First-principles data

HfTaCr (Imma) | r2SCAN | average spin moment per Cr atom including induced moments: 1.23 Bohr magnetons
SrEuBi₄ intermetallic (Amm2) | r2SCAN+U | average spin moment per Eu atom including induced moments: 6.99 Bohr magnetons
CoCr(PO₄)₂ (P2₁/m) | r2SCAN+U | average spin moment per Co atom including induced moments: 4 Bohr magnetons | average spin moment per Cr atom including induced moments: 3 Bohr magnetons
BaGdSi₄N₇ (P6₃mc) | r2SCAN | average spin moment per Gd atom including induced moments: 7 Bohr magnetons
EuB₂H₆ (C2/m) | r2SCAN+U | average spin moment per Eu atom including induced moments: 7 Bohr magnetons
Na₃Cr₃VO₈ (sodium chromium vanadium oxide) (C2) | r2SCAN+U | average spin moment per V atom including induced moments: 1 Bohr magnetons
Nd2Fe2Si2C (C2/m) | r2SCAN (remark: With all its spins parallel, the crystal lies 72 meV per spin above this order in r2SCAN, which is far less than in the model. So its spins don't follow the model, and none of these values can be relied on) | average spin moment per Fe atom including induced moments: 1.5 Bohr magnetons
Fe₂WO₆ (iron tungsten oxide) (Pnnm) | r2SCAN | average spin moment per Fe atom including induced moments: 4.8 Bohr magnetons
GdCu₂ScO₂Se₂ (P4mm) | r2SCAN | average spin moment per Gd atom including induced moments: 7 Bohr magnetons
CsCuCl3 (P6122) | r2SCAN+U+rVV10 | average spin moment per Cu atom including induced moments: 1 Bohr magnetons
Sr₂BiPtO₆ (strontium bismuth platinum oxide) (C2/m) | r2SCAN | average spin moment per Pt atom including induced moments: 1 Bohr magnetons
GdScO₃ (gadolinium scandium oxide) (R-3c) | r2SCAN | average spin moment per Gd atom including induced moments: 7 Bohr magnetons
FeOF (Pnma) | r2SCAN | average spin moment per Fe atom including induced moments: 4.69 Bohr magnetons
ZnFeSiO₄ (Cmcm) | r2SCAN+U | average spin moment per Fe atom including induced moments: 4 Bohr magnetons
Fr4CuSi2O7 (P-1) | r2SCAN | average spin moment per Cu atom including induced moments: 1 Bohr magnetons
beta′-NbRu | r2SCAN | average spin moment per Ru atom including induced moments: 0.42 Bohr magnetons
MnZr2TaO8 (C2/m) | r2SCAN+U | average spin moment per Mn atom including induced moments: 4 Bohr magnetons
InRuSbO6 (P42nm) | r2SCAN | average spin moment per Ru atom including induced moments: 2 Bohr magnetons
Sr2MnMoO6 (P21/c) | r2SCAN+U | average spin moment per Mn atom including induced moments: 5 Bohr magnetons
Ra₂AgF₆ (radium silver fluoride) (Cmce) | r2SCAN | average spin moment per Ag atom including induced moments: 1 Bohr magnetons
Na₂Ba₆Mn₂Ta₂O₁₇ (P-3m1) | r2SCAN+U | average spin moment per Mn atom including induced moments: 2 Bohr magnetons
NH4CuPO4·H2O (Pmn21) | r2SCAN+U+rVV10 | average spin moment per Cu atom including induced moments: 1 Bohr magnetons
double perovskite Ca₂CrSbO₆ | r2SCAN+U | average spin moment per Cr atom including induced moments: 3 Bohr magnetons
ZrVO₄ (zirconium vanadium oxide) (P2₁/c) | r2SCAN+U | average spin moment per V atom including induced moments: 1 Bohr magnetons